Simulation summary

crystal; space group; method; alloy formation enthalpy from the R3m parent compounds ScHBrI and ScFBrI [meV atom⁻¹]
Sc3HF2Br3I3; No. 8; vdW-DF2; -3.931